First-principles data

wurtzite GaN (P63mc), Sc on Ga's site next to interstitial Li, charge +1, atom: N with 1 Li at 1.90 Å, 3 Ga at 1.98 to 2.00 Å and 1 Sc at 2.08 Å, 1.9 Å from the defect by r²SCAN -> ground-state Bader charge of N -1.72 e, change in N Bader charge relative to the perfect crystal -0.11 e
wurtzite AlN (P63mc), B on Al's site next to Zr on Al's site, charge +1, atom: N with 1 B at 1.68 Å, 2 Al at 1.94 to 1.95 Å and 1 Zr at 2.07 Å, 1.7 Å from the defect by r²SCAN -> ground-state Bader charge of N -2.12 e, change in N Bader charge relative to the perfect crystal 0.28 e
clean β-Si3N4(10-10) surface, surface N atom (bonded to 3 Si, and to Hf of the adsorbate; 0.2 Å above the adsorbate-free surface's top heavy atom) beside reacted Hf(NMe2)4 (split into C6H17HfN3 (on N and Si), H (on N) and C2H6N (on Si)), θ = 0.76 nm⁻² by r2SCAN on r2SCAN+rVV10 geometries (remark: other products may be lower) -> Bader charge on N in the ground state -2.27 e, Q_Bader of N (final state, incl. core-hole charge) -1.72 e
h-BN, defect pair of Mg substituting for B and a N antisite on the B site (MgB–NB), at the measured lattice, charge +1, atom: N with 3 N at 1.28 to 1.38 Å, part of the defect by r²SCAN -> ground-state Bader charge of N 0.06 e